Calculated properties

GaAlSeS (P3m1, trigonal), nanosheet, 1-layer | LDA | me* 0.51 m₀
GaAlTe3 (Cc, monoclinic) | PBEsol | me* 0.21 m₀
Ca2PbI6 (P-31m, trigonal), nanosheet, 2 ML | rVV10 | me* 0.69 m₀
BiSbS2I2 (Pmn21), sheet, 2 layers | r2SCAN+D3(BJ) | me* 0.34 m₀
BiSb3Te6 (Pm), sheet, 2 layers | r2SCAN+D3(BJ) | me* 0.10 m₀
Pb5S2I6 (C2/m, monoclinic) | vdW-DF-cx | me* 0.43 m₀
Tl4ZnHgSn2S8 (P2) | PBEsol | me* 0.63 m₀
SrNb2O6 (strontium metaniobate) (C2/m, monoclinic) | LAK | me* 1.18 m₀
ordered W0.4Mo0.6S2 (Cm, monoclinic) | r2SCAN+D3(BJ) (remark: doubtful) | me* 0.65 m₀
Na2GaAlO4 (I-4, tetragonal) | r²SCAN | me* 0.40 m₀
WMo2S3Te3 (Cm) | HISS (remark: doubtful) | me* 0.50 m₀
Te2Se (P63mc, hexagonal), nanosheet, 1-layer | rVV10 | me* 0.10 m₀
ordered AlAs0.25Sb0.75 (P3m1, trigonal) | LAK | me* 0.17 m₀
Y6C3Br4Cl2 (P-1, triclinic) | r2SCAN+D3(BJ) (remark: doubtful) | me* 0.55 m₀
AgBSe2 (P-1, triclinic), nanosheet, 1-layer | LDA | me* 0.51 m₀
BaCaTi2O6 (P4mm, tetragonal) | PBEsol (remark: doubtful) | me* 0.59 m₀
Cs2PdTe2 (Pbam) | r2SCAN+D3(BJ) | me* 0.65 m₀
ordered Hg0.5Zn0.5S (Pmc21, orthorhombic) | r2SCAN+D3(BJ)-ATM | me* 0.12 m₀
Rb2CaH4 (I4/mmm) | PBEsol | me* 0.75 m₀
Bi4SnSiO10 (Cm) | AM05 | me* 0.56 m₀
SbNO (Cc, monoclinic) | HSE06 | me* 0.47 m₀
NaLiCuAs (Ama2) | HSEsol | me* 0.37 m₀
RaSb2O6 (P-31m) | r2SCAN+D4 | me* 0.39 m₀
AsPN2F4 (Cm, monoclinic) | GLLB-SC | me* 1.22 m₀